Simulation summary

With rev-vdW-DF2, we obtain for trigonal Ge2Ga2Te5 in P-3m1, no. 164 an energy of formation of -0.13 eV/atom.
With HSE06@PBE, we obtain for cubic AlIn3As4 in P-43m, no. 215 (cell parameters taken from AlGa3As4) a theoretical smallest direct gap of 1.983 eV.
Calculations on tetragonal K3TaNb2O9 in P4/mmm, no. 123 with PBEsol yield an energy of formation of -2.68 eV/atom.
With PBE+D3(BJ), we obtain for monoclinic TaMo3S6Se2 in Pm, no. 6 a volume of 18.2 Å³/atom.
Calculations on monoclinic Sc2Sb2SeTe5 in Cm, no. 8 with PBE+D3(BJ) yield a volume of 29.6 Å³/atom.
With HSE06, we obtain for monoclinic TaNbAs2O10 in Pm, no. 6 a theoretical band gap of 1.63 eV.
With PET-OMat-S (machine-learned potential), we obtain for trigonal Zr4In2CN in P-3m1, no. 164 a shear modulus (Hill average) of 68.31 GPa, a Young's modulus (Hill average) of 171.0 GPa, an elastic constant C11 of 211.0 GPa, an elastic constant C12 of 76.36 GPa, an elastic constant C13 of 62.70 GPa and an elastic constant C33 of 209.2 GPa.
Calculations on cubic Sr2CrReO6 in Fm-3m, no. 225 with revTPSS (remark: doubtful: it includes the strain energy of another functional's geometry) yield an energy of formation of -2.30 eV/atom.